Computed values

Compound; Space group; Case; Method; Result
Ca2RhZn3; P63/mmc; (10-10) surface, 13.8 Å film; r²SCAN+SOC; density of states within about 0.2 eV of the Fermi level 0.539 states/eV per atom
rhombohedral La₈GeSe₄S₃; R-3m, rhombohedral; -; vdW-DF3-opt2; density of states within about 0.4 eV of the Fermi level 0.492 states/eV per atom